DFT results

Calculations on Ta$_{Ti}$ in rhombohedral BaO$_{3}$Ti with DFT-HSE06 (remark: spin-orbit coupling matters here, and is left out; less sure for a partly filled d or f shell; the host's gap is unsure; this method missed its lab check) yield an E(+1/0) - E$_{VBM}$ of 3.43 eV and an E$_{CBM}$ - E(+1/0) of 0.73 eV.
With DFT-r2SCAN, we obtain for the Ca$_{Zr}$–Cl$_{O}$ center in baddeleyite (O$_{2}$Zr) (lowest-energy configuration for each charge state) (remark: one charge would lose its carrier to a band; not checked against measurements) an E(-1/-2) - E$_{VBM}$ of 4.26 eV, a pressure coefficient of ε(-1/-2) − E$_{V}$ of 22 meV/GPa and a pressure coefficient of E$_{C}$ − ε(-1/-2) of -21 meV/GPa.
Calculations on the Ga$_{Al}$–V$_{O}$ center in θ-Al$_{2}$O$_{3}$ (lowest-energy configuration for each charge state) with DFT-r2SCAN (remark: not checked against measurements) yield an E(0/-1) - E$_{VBM}$ of 5.43 eV, a pressure coefficient of ε(0/-1) − E$_{V}$ of 18 meV/GPa and a pressure coefficient of E$_{C}$ − ε(0/-1) of 26 meV/GPa.
Calculations on an extra Ga atom in hydrogenated amorphous silicon carbonitride (SiCN:H) with 21% H (mean over cells' lowest sites) with DFT-r2SCAN (remark: not checked against measurements; the glass is a bond-switching model; the guest binds to a flaw of the glass in some cells) yield an E(+1/0) - E$_{VBM}$ of 2.36 eV.
Calculations on the Mg$_{Hf}$–H$_{i}$ center in ordered Hf$_{0.5}$Zr$_{0.5}$O$_{2}$ [#7] (total spin moment of 1 μB in the -2 charge state and 0 μB in the -3 charge state) with DFT-HSE06 (remark: one charge is never the lowest (negative U); the pair isn't bound at some charges) yield an E(-2/-3) - E$_{VBM}$ of 3.29 eV and an E$_{CBM}$ - E(-2/-3) of 2.33 eV.
With r²SCAN+rVV10 with HSE06 band edges, we obtain for vanadium incorporated on the Bi sublattice in rhombohedral Bi$_{2}$Te$_{3}$ (remark: spin-orbit coupling matters here, and is left out; less sure for a partly filled d or f shell; this method missed its lab check) an E(0/-1) - E$_{VBM}$ of 0.31 eV and an E$_{CBM}$ - E(0/-1) of 0.53 eV.
With DFT-HSE06, we obtain for As$_{i}$ in cubic ordered ZnSe$_{0.25}$S$_{0.75}$ [#215] (ordered phase of the alloy) (remark: a lower state may be missing; the guest may have taken a host atom's site; the host's gap may be too narrow; this method missed its lab check) an E(+3/+1) - E$_{VBM}$ of 0.62 eV and an E$_{CBM}$ - E(+3/+1) of 2.41 eV.
With DFT-HSE06, we obtain for Ag on Ti's site in tetragonal SrTiO3 [I4/mcm] (net spin 2 μB at charge -1 and 1 μB at charge -2) (remark: depends on the cell's size; may include a distortion of the host itself) an E(-1/-2) - E$_{VBM}$ of 1.52 eV and an E$_{CBM}$ - E(-1/-2) of 1.83 eV.
Calculations on interstitial Si in ScAl7N8 [Cm] (an ordered alloy) with DFT-HSE06 (remark: a lower state may be missing; the host's gap may be too narrow; this method missed its lab check) yield an E(+2/0) - E$_{VBM}$ of 3.70 eV and an E$_{CBM}$ - E(+2/0) of 1.65 eV.
With DFT-HSE06, we obtain for Rh$_{Mg}$ in MgO (lowest-energy configuration for each charge state) (remark: not checked against measurements) an E(0/-1) - E$_{VBM}$ of 4.44 eV, a pressure coefficient of ε(0/-1) − E$_{V}$ of 33 meV/GPa and a pressure coefficient of E$_{C}$ − ε(0/-1) of 31 meV/GPa.
With HISS, we obtain for V$_{Al}$ in AlAs (total magnetic moment 2 μB for q = +1 and 3 μB for q = 0, metastable configuration at q = +1) (remark: the same atoms are lower as another defect; may be a broken-symmetry spin state; the spin is unsure; this method missed its lab check) an E(+1/0) - E$_{VBM}$ of 0.30 eV and an E$_{CBM}$ - E(+1/0) of 2.08 eV.
Calculations on Au$_{Mg}$ in rutile F$_{2}$Mg [#136] with r²SCAN with HSE06 band edges (remark: spin-orbit coupling matters here, and is left out; less sure for a partly filled d or f shell; an unsure finite-size correction; the host's gap may be too narrow; this method missed its lab check) yield an E(-1/-3) - E$_{VBM}$ of 8.17 eV and an E$_{CBM}$ - E(-1/-3) of 1.30 eV.